Computed values

At the HSE06, of the electrons alone, at long wavelengths level, Zn4Ga3Al5O16 (space group No. 155) shows a refractive index (RI) of 1.826 and a linear birefringence of 0.011.